Compound & Symmetry & System & Theory & Remark & Enthalpy of formation [eV per atom] \\
\hline
ordered Sn$_{0.5}$Si$_{1.5}$GeC & P3m1, No. 156 & - & PET-OMat-S (machine-learned potential) & doubtful: it includes the strain energy of another functional's geometry & 0.27 \\
NaCuO & P4/mmm & - & PBEsol & - & -0.91 \\
Ti4CdSnC2 & P-6m2 & - & SevenNet-l3i5 (machine-learned potential) & - & -0.70 \\
TiWRuCu intermetallic & P4mm, No. 99 & - & PET-OMat-S (machine-learned potential) & - & 0.05 \\
Bi2Sb2STe5 & - & sheet & PBE & - & -0.18 \\
AuSbTe$_{2}$ & R3m, No. 160 & - & PBE & doubtful: it includes the strain energy of another functional's geometry & -0.03 \\
ordered CuGa$_{0.5}$Al$_{0.5}$O$_{2}$ & P-3m1, No. 164 & - & AM05 & - & -1.71 \\
TaWCN & Pmm2, No. 25 & - & PBEsol & - & -0.76 \\
Zr3Nb3C4 & P3m1 & - & PET-OMat-S (machine-learned potential) & - & -0.55 \\
titanium molybdenum carbide (TiMoC) & P3m1, No. 156 & - & PET-OMat-S (machine-learned potential) & - & -0.52 \\
indium scandium oxide (In$_{3}$ScO$_{6}$) & R3, No. 146 & - & MACE-MPA-0+D3(BJ) (machine-learned potential) & - & -2.27 \\
niobium zirconium titanium silicide (NbZr$_{2}$TiSi$_{8}$) & Amm2, No. 38 & - & PBEsol & - & -0.66 \\
HgTi$_{3}$ intermetallic & Pm-3m, No. 221 & - & SCAN & - & -0.20 \\
HfNbO4 & I41md & - & PBE & - & -2.95 \\
ordered Hf$_{0.5}$Zr$_{0.5}$C & P4/mmm, No. 123 & - & MACE-MPA-0 (machine-learned potential) & - & -0.95 \\
ordered K$_{0.5}$Li$_{0.5}$TaO$_{3}$ & R32, No. 155 & - & r2SCAN & - & -2.86 \\